Q: What does PBEsol on r2SCAN+rVV10 geometries give for a free-standing (010) film of 6 cation layers cut from polar orthorhombic (Pca21) ZrO2 (polar axis c, 2×1 cell, bare, doped with 2 N for O and 1 O vacancy per 54 Å² cell, dopants in the second cation layer) (remark: not checked against measurements; the doped film is only metastable)?
A: The solution energy (taking up NH3 and giving off H2O) is 2.329 eV per N and the change on doping in the vacuum-level step (face near the dopants minus far face) is -0.24 eV.

Task: estimate the PBEsol on r2SCAN+rVV10 geometries result for a T-phase (P42/nmc) Hf0.5Zr0.5O2 (101) film with 6 layers of metal ions and vacuum on both sides (indexed on a 3.6 × 3.6 × 5.2 Å cell, Hf and Zr in alternate planes, with 2 H2O taken up on each face, doped with 2 N for O and 1 O vacancy per 45 Å² cell, dopants in the second cation layer at the face with the higher vacuum level before doping) (remark: not checked against measurements; includes a lasting rearrangement of the host).
Answer: solution energy (taking up NH3 and giving off H2O) 2.361 eV per N